Computed values

Crystal	Symmetry	Method	Volume [Å³/atom]
Rh2Al2Sn intermetallic	P-3m1	HSE06 hybrid DFT	17